DFT results

Within r2SCAN, LiAlSi [P63mc] is found to have a crystallographic density D_x of 2.03 g/cc and a cohesive energy E_c of 3.50 eV/atom. PbBiO4 [P4/mmm] was studied in r2SCAN, where its crystallographic density D_x equals 10.22 g/cc, its signed distance to the hull of all other phases (positive above) equals 148 meV atom⁻¹, its cohesive energy E_c equals 3.63 eV/atom and its DOS at E_F equals 0.31 per eV per atom. HoScO2Cl2 [P21/c] was studied in r2SCAN+rVV10, where its crystallographic density D_x equals 4.53 g/cc. SrIn4 [C2/m] was studied in r2SCAN, where its crystallographic density D_x equals 6.38 g/cc, its signed distance to the hull of all other phases (positive above) equals -13 meV atom⁻¹, its cohesive energy E_c equals 2.68 eV/atom and its DOS at E_F equals 0.32 per eV per atom. LiOsMoO6 [P-421m] was studied in r2SCAN, where its crystallographic density D_x equals 6.64 g/cc, its signed distance to the hull of all other phases (positive above) equals 3 meV atom⁻¹ and its cohesive energy E_c equals 5.38 eV/atom. MgCO3 [Pmmn] was studied in PBE, where its crystallographic density D_x equals 2.77 g/cc, its signed distance to the hull of all other phases (positive above) equals 99 meV atom⁻¹ and its cohesive energy E_c equals 5.68 eV/atom. As measured, MgCO3 (R-3c) has a cohesive energy of 2725 kJ/mol (standard enthalpy of atomisation). As measured, MgCO3 (magnesite, R-3c) has a density of 3.04 g/cm³ (synthetic). Within r2SCAN+rVV10, NaZrSe2 [R-3m] is found to have a crystallographic density D_x of 5.09 g/cc, a signed distance to the hull of all other phases (positive above) of 15 meV atom⁻¹, a cohesive energy E_c of 4.67 eV/atom and a DOS at E_F of 0.41 per eV per atom. YPt5P [P4/mmm] was studied in r2SCAN, where its crystallographic density D_x equals 15.89 g/cc, its signed distance to the hull of all other phases (positive above) equals -10 meV atom⁻¹, its cohesive energy E_c equals 6.00 eV/atom and its DOS at E_F equals 0.21 per eV per atom. Within r2SCAN, cubic perovskite NaOsO3 is found to have a crystallographic density D_x of 7.65 g/cc, a signed distance to the hull of all other phases (positive above) of 53 meV atom⁻¹ and a cohesive energy E_c of 4.94 eV/atom. Within r2SCAN, RbPdAuCl4 [P-1] is found to have a crystallographic density D_x of 4.52 g/cc and a cohesive energy E_c of 2.95 eV/atom. Within r2SCAN, NaUO3Br [Cmcm] (spin-unpolarized) is found to have a crystallographic density D_x of 5.58 g/cc and a cohesive energy E_c of 5.47 eV/atom. LaTeI [Pnma] was studied in r2SCAN+D4, where its crystallographic density D_x equals 5.59 g/cc. Sc3Zr3CoBi2 [P-62m] was studied in LDA, where its crystallographic density D_x equals 7.77 g/cc and its DOS at E_F equals 1.53 per eV per atom. Within r2SCAN, Hf6PtAs2 [P-6] is found to have a crystallographic density D_x of 13.45 g/cc, a signed distance to the hull of all other phases (positive above) of 43 meV atom⁻¹, a cohesive energy E_c of 6.35 eV/atom and a DOS at E_F of 0.58 per eV per atom. Mn3Co [Immm] was studied in r2SCAN, where its crystallographic density D_x equals 7.18 g/cc, its cohesive energy E_c equals 3.73 eV/atom and its DOS at E_F equals 0.489 per eV per atom. Within r2SCAN+rVV10, Mn2PO3N [Cm] is found to have a crystallographic density D_x of 3.68 g/cc and a cohesive energy E_c of 5.18 eV/atom.